First-principles data

| formula | symmetry | functional | formation enthalpy [eV per atom] |
|---|---|---|---|
| Sc2InN3 | C2/m | GGA-PBEsol | -1.31 |